NaTaSeS (P63mc) by r2SCAN+rVV10 => elastic shear modulus 55 GPa, tensile modulus 134 GPa
ferrous tungstate (FeWO4) (P-1) by r2SCAN+U => calculated energy gap 1.99 eV
Cu3PSe2S2 (Pmn21) by HSE06 => net magnetization 0.00 μB per atom
Ni2RuWRe2O11F (P-1) by r2SCAN => elastic shear modulus 91 GPa, tensile modulus 238 GPa
BiAl5Si2Te4 (C2/m) by HSE06 => calculated direct band gap 0.98 eV, calculated Eg^SOC 0.88 eV
Ba3SrSn2RuO10 (0 0 1) (P4/nmm) by r2SCAN => surface energy γ 0.51 J m⁻²
Nb10ZnAl4 (I4/m) by r2SCAN => net magnetization 0.26 μB per atom
Ga4SeS3 (R3m) by HSE06 => calculated direct band gap 2.43 eV, calculated Eg^SOC 2.43 eV